Simulation summary

Q: What does HSE06 on r2SCAN geometries give for an O atom (of a hydroxyl; neighbours Ga at 2.09 Å (which has 5 O), Ga at 2.10 Å (5 O), Zn at 2.15 Å (4 O); H at 0.968 Å; 0.97 Å from the defect) at interstitial H (charge +1; as a hydroxyl; nearest metals Ga at 2.4 Å, Ga at 2.5 Å, Ga at 2.5 Å, Ga at 2.6 Å and Zn at 2.8 Å) in low-density amorphous InGaZnO4 (5.24 g/cm³) (remark: such values missed their lab check; a learned potential made the glass)?
A: The ¹⁷O NMR quadrupolar coupling parameter C_Q is -6.01 MHz and the EFG asymmetry parameter η is 0.67.

Task: estimate the r²SCAN result for an O atom (bonded to 1 In and 3 Zn at 1.93 to 2.13 Å) in amorphous ternary oxide containing indium and zinc in a mole ratio of 1 to 1 (undefected host, quenched structure no. 2) (remark: such values missed their lab check; a learned potential made the glass).
Answer: ¹⁷O NMR quadrupolar coupling parameter C_Q -1.10 MHz and EFG asymmetry parameter η 0.33

Task: estimate the HSE06 on r2SCAN geometries result for an O atom (bonded to 1 Ga and 3 Zn; 2.91 Å from the defect) at an O vacancy holding one H (charge -1; as H on metal; the missing O was bonded to 4 Zn; nearest metals Zn at 1.7 Å, Zn at 2.1 Å, Zn at 2.2 Å, Zn at 2.7 Å and Ga at 3.1 Å) in amorphous ternary oxide containing gallium and zinc in a mole ratio of 1 to 5 (remark: such values missed their lab check; a learned potential made the glass; it may ionize in a larger cell; metals trap two of the electrons, and in HSE06 such forms are almost never as stable as charge +1).
Answer: ¹⁷O NMR quadrupolar coupling parameter C_Q 2.68 MHz

Q: What does LAK on r2SCAN geometries give for an O atom (bonded to 1 In, 1 Ga and 2 Zn; 2.47 Å from the defect) at an O vacancy holding two H (charge 0; as two H on metals; the missing O was bonded to 3 In and 1 Zn; nearest metals Zn at 2.1 Å, In at 2.2 Å, In at 2.3 Å, In at 2.5 Å and Zn at 3.1 Å) in amorphous indium gallium zinc oxide with an atomic ratio of In:Ga:Zn = 4:2:3 (remark: such values missed their lab check; a learned potential made the glass)?
A: The ¹⁷O NMR quadrupolar coupling parameter C_Q is -2.03 MHz.

Task: estimate the r²SCAN result for an O atom (bonded to 1 In, 1 Ga and 1 Zn; 2.90 Å from the defect) at an O vacancy (charge 0; the missing O was bonded to 1 In and 2 Ga; nearest metals Ga at 1.5 Å, Ga at 1.6 Å, In at 2.3 Å, Zn at 3.1 Å and Ga at 3.4 Å) in amorphous indium gallium zinc oxide with an atomic ratio of In:Ga:Zn = 1:1:2 (remark: such values missed their lab check; a learned potential made the glass).
Answer: ¹⁷O NMR quadrupolar coupling parameter C_Q 4.99 MHz and EFG asymmetry parameter η 0.83

Task: estimate the r²SCAN result for an O atom (bonded to 3 Ga at 1.82 to 2.22 Å) in amorphous Ga-Zn oxide (Ga:Zn = 5:1) (defect-free, quenched sample 1) (remark: such values missed their lab check; a learned potential made the glass).
Answer: ¹⁷O NMR quadrupolar coupling parameter C_Q 5.28 MHz and EFG asymmetry parameter η 0.49

Task: estimate the HSE06 on r2SCAN geometries result for an O atom (bonded to 3 In and 1 Zn; 3.94 Å from the defect) at interstitial H (charge -1; as a hydroxyl; nearest metals Zn at 2.4 Å, Zn at 2.5 Å, Zn at 2.8 Å, In at 2.9 Å and Ga at 2.9 Å) in amorphous In-Ga-Zn oxide (In:Ga:Zn = 1:3:2) (remark: such values missed their lab check; a learned potential made the glass; metals trap two of the electrons, and in HSE06 such forms are almost never as stable as charge +1).
Answer: ¹⁷O NMR quadrupolar coupling parameter C_Q 3.32 MHz

Task: estimate the r²SCAN result for an O atom (bonded to 2 Ga and 1 Zn at 1.85 to 1.99 Å) in amorphous ternary oxide containing gallium and zinc in a mole ratio of 2 to 1 (undefected host, quenched structure no. 1) (remark: such values missed their lab check; a learned potential made the glass).
Answer: ¹⁷O NMR quadrupolar coupling parameter C_Q 4.44 MHz and EFG asymmetry parameter η 0.51

Q: What does LAK on r2SCAN geometries give for an O atom (bonded to 3 Ga; 3.85 Å from the defect) at an O vacancy (charge +2; the missing O was bonded to 4 Ga; nearest metals Ga at 1.9 Å, Ga at 2.1 Å, Ga at 2.4 Å, Ga at 2.6 Å and Ga at 3.1 Å) in amorphous Ga2O3 (remark: such values missed their lab check; a learned potential made the glass)?
A: The ¹⁷O NMR quadrupolar coupling parameter C_Q is 6.47 MHz.

Task: estimate the HSE06 on r2SCAN geometries result for an O atom (bonded to 2 Ga and 1 Zn; 3.11 Å from the defect) at interstitial H (charge -1; as H on metal; nearest metals Ga at 1.6 Å, Zn at 2.4 Å, Ga at 3.0 Å, Ga at 3.2 Å and Zn at 3.3 Å) in amorphous ternary oxide containing gallium and zinc in a mole ratio of 1 to 1 (remark: such values missed their lab check; a learned potential made the glass; usually not the lowest form at this charge).
Answer: ¹⁷O NMR quadrupolar coupling parameter C_Q 5.84 MHz

Q: What does r²SCAN give for an O atom (bonded to 3 In and 1 Zn; 3.84 Å from the defect) at an O vacancy holding one H (charge -1; as H on metal; the missing O was bonded to 1 In, 1 Ga and 2 Zn; nearest metals Zn at 1.9 Å, Ga at 1.9 Å, In at 2.2 Å, Zn at 2.3 Å and Zn at 3.4 Å) in amorphous In-Ga-Zn oxide (In:Ga:Zn = 5:1:6) (remark: such values missed their lab check; a learned potential made the glass; it may ionize in a larger cell; metals trap two of the electrons, and in HSE06 such forms are almost never as stable as charge +1)?
A: The ¹⁷O NMR quadrupolar coupling parameter C_Q is -3.51 MHz and the EFG asymmetry parameter η is 0.84.

Q: What does HSE06 on r2SCAN geometries give for an O atom (bonded to 4 In at 2.12 to 2.35 Å) in amorphous In-Zn oxide (In:Zn = 5:1) (defect-free, quenched sample 2) (remark: such values missed their lab check; a learned potential made the glass)?
A: The ¹⁷O NMR quadrupolar coupling parameter C_Q is 2.71 MHz.

Task: estimate the HSE06 on r2SCAN geometries result for an O atom (bonded to 2 In and 1 Ga; 3.25 Å from the defect) at an O vacancy holding one H (charge +1; as H on metal; the missing O was bonded to 3 In and 1 Zn; nearest metals Zn at 1.9 Å, In at 2.1 Å, In at 2.5 Å, In at 2.6 Å and Zn at 3.5 Å) in amorphous indium gallium zinc oxide with an atomic ratio of In:Ga:Zn = 2:1:1 (remark: such values missed their lab check; a learned potential made the glass).
Answer: ¹⁷O NMR quadrupolar coupling parameter C_Q 4.46 MHz

Q: What does HSE06 on r2SCAN geometries give for an O atom (bonded to 4 Ga; 3.84 Å from the defect) at interstitial H (charge +1; as a hydroxyl; nearest metals Ga at 2.4 Å, Ga at 2.5 Å, In at 2.7 Å, Ga at 2.8 Å and Ga at 3.0 Å) in amorphous ternary oxide containing indium and gallium in a mole ratio of 1 to 5 (remark: such values missed their lab check; a learned potential made the glass)?
A: The ¹⁷O NMR quadrupolar coupling parameter C_Q is 3.19 MHz.

Q: What does HSE06 on r2SCAN geometries give for an O atom (bonded to 2 In and 1 Zn at 1.90 to 2.08 Å) in amorphous indium gallium zinc oxide with an atomic ratio of In:Ga:Zn = 3:1:2 (undefected host, quenched structure no. 7) (remark: such values missed their lab check; a learned potential made the glass)?
A: The ¹⁷O NMR quadrupolar coupling parameter C_Q is 4.59 MHz.

Q: What does LAK on r2SCAN geometries give for an O atom (bonded to 3 In; to 3 In and 1 Ga without the defect; 2.30 Å from the defect) at interstitial H (charge -1; as a hydroxyl; nearest metals In at 2.6 Å, Ga at 2.7 Å, In at 2.7 Å, In at 2.7 Å and In at 2.8 Å) in amorphous indium gallium zinc oxide with an atomic ratio of In:Ga:Zn = 10:1:1 (remark: such values missed their lab check; a learned potential made the glass; it may ionize in a larger cell; metals trap two of the electrons, and in HSE06 such forms are almost never as stable as charge +1)?
A: The ¹⁷O NMR quadrupolar coupling parameter C_Q is 3.96 MHz.

Q: What does r²SCAN give for an O atom (bonded to 2 In and 2 Ga; 3.05 Å from the defect) at an O vacancy (charge 0; the missing O was bonded to 1 In and 2 Ga; nearest metals Ga at 1.6 Å, In at 1.7 Å, Ga at 2.4 Å, Zn at 2.6 Å and In at 3.4 Å) in amorphous In-Ga-Zn oxide (In:Ga:Zn = 3:1:1) (remark: such values missed their lab check; a learned potential made the glass)?
A: The ¹⁷O NMR quadrupolar coupling parameter C_Q is 2.44 MHz and the EFG asymmetry parameter η is 0.57.

Q: What does r²SCAN give for an O atom (bonded to 2 Ga and 1 Zn; 3.47 Å from the defect) at interstitial H (charge +1; as a hydroxyl; nearest metals Ga at 2.3 Å, Zn at 2.6 Å, Ga at 2.9 Å, In at 3.1 Å and Ga at 3.2 Å) in amorphous indium gallium zinc oxide with an atomic ratio of In:Ga:Zn = 2:2:1 (remark: such values missed their lab check; a learned potential made the glass; includes a lasting rearrangement of the glass; the sign means little, as η is near 1)?
A: The ¹⁷O NMR quadrupolar coupling parameter C_Q is 5.24 MHz and the EFG asymmetry parameter η is 0.90.

Task: estimate the LAK on r2SCAN geometries result for an O atom (bonded to 3 In; 2.50 Å from the defect) at interstitial H (charge -1; as a hydroxyl; nearest metals In at 2.5 Å, Zn at 2.6 Å, In at 2.7 Å, In at 2.7 Å and In at 3.0 Å) in amorphous In-Ga-Zn oxide (In:Ga:Zn = 4:1:1) (remark: such values missed their lab check; a learned potential made the glass; it may ionize in a larger cell; metals trap two of the electrons, and in HSE06 such forms are almost never as stable as charge +1).
Answer: ¹⁷O NMR quadrupolar coupling parameter C_Q 3.46 MHz

Task: estimate the r²SCAN result for an O atom (bonded to 1 In, 1 Ga and 2 Zn; to 1 In, 1 Ga and 1 Zn without the defect; 3.40 Å from the defect) at an O vacancy (charge 0; the missing O was bonded to 2 In, 1 Ga and 1 Zn; nearest metals Ga at 1.7 Å, In at 2.1 Å, In at 2.4 Å, Zn at 2.7 Å and Zn at 2.9 Å) in amorphous indium gallium zinc oxide with an atomic ratio of In:Ga:Zn = 2:1:3 (remark: such values missed their lab check; a learned potential made the glass; it may ionize in a larger cell).
Answer: ¹⁷O NMR quadrupolar coupling parameter C_Q 3.06 MHz and EFG asymmetry parameter η 0.63

Task: estimate the HSE06 on r2SCAN geometries result for an O atom (bonded to 1 Ga and 3 Zn; 2.67 Å from the defect) at an O vacancy (charge +2; the missing O was bonded to 1 Ga and 3 Zn; nearest metals Zn at 2.2 Å, Ga at 2.5 Å, Zn at 2.6 Å, Zn at 2.7 Å and Zn at 3.4 Å) in amorphous indium gallium zinc oxide with an atomic ratio of In:Ga:Zn = 1:3:6 (remark: such values missed their lab check; a learned potential made the glass).
Answer: ¹⁷O NMR quadrupolar coupling parameter C_Q 3.63 MHz

Task: estimate the LAK on r2SCAN geometries result for an O atom (bonded to 2 In, 1 Ga and 1 Zn at 1.87 to 2.22 Å) in amorphous indium gallium zinc oxide with an atomic ratio of In:Ga:Zn = 3:2:1 (undefected host, quenched structure no. 2) (remark: such values missed their lab check; a learned potential made the glass).
Answer: ¹⁷O NMR quadrupolar coupling parameter C_Q -1.23 MHz

Task: estimate the HSE06 on r2SCAN geometries result for an O atom (bonded to 2 In and 1 Ga; 1.55 Å from the defect) at interstitial H (charge -1; as a hydroxyl; nearest metals Ga at 2.4 Å, Ga at 2.4 Å, Ga at 2.6 Å, In at 2.9 Å and In at 3.1 Å) in amorphous ternary oxide containing indium and gallium in a mole ratio of 1 to 1 (remark: such values missed their lab check; a learned potential made the glass; it may ionize in a larger cell; metals trap two of the electrons, and in HSE06 such forms are almost never as stable as charge +1; includes a lasting rearrangement of the glass).
Answer: ¹⁷O NMR quadrupolar coupling parameter C_Q 4.23 MHz

Q: What does LAK on r2SCAN geometries give for an O atom (bonded to 1 In and 2 Ga; 3.93 Å from the defect) at interstitial H (charge -1; as a hydroxyl; nearest metals Zn at 2.5 Å, Zn at 2.5 Å, Zn at 2.5 Å, Ga at 3.2 Å and Ga at 3.2 Å) in amorphous indium gallium zinc oxide with an atomic ratio of In:Ga:Zn = 1:2:1 (remark: such values missed their lab check; a learned potential made the glass; metals trap two of the electrons, and in HSE06 such forms are almost never as stable as charge +1; includes a lasting rearrangement of the glass)?
A: The ¹⁷O NMR quadrupolar coupling parameter C_Q is 5.27 MHz.